When KBe4P3 (R-3m) is calculated with r2SCAN meta-GGA, the formation energy per atom is -0.4 eV atom⁻¹.

When LiVO3 (Pbcn) is calculated with r2SCAN+U, the formation energy per atom is -2.4 eV atom⁻¹.